{"compound": "xenotime ErPO₄", "system": "Mn_Er defect", "method": "HSE06 hybrid DFT", "remark": "4f levels left out", "(0/+1) defect level above the top of the valence band [eV]": 0.11, "(0/+1) defect level below the bottom of the conduction band [eV]": 7.97, "(-1/0) defect level above the top of the valence band [eV]": 1.33, "(-1/0) defect level below the bottom of the conduction band [eV]": 6.75, "(-3/-1) defect level above the top of the valence band [eV]": 7.88, "(-3/-1) defect level below the bottom of the conduction band [eV]": 0.21}
{"compound": "ordered Mg₀.₅Hg₀.₅SiP₂", "space_group": "I4̄", "system": "Al_Mg defect, in the growth that favours it most", "method": "r²SCAN with HSE06 band edges", "defect formation enthalpy with the Fermi energy at midgap [eV]": 0.14}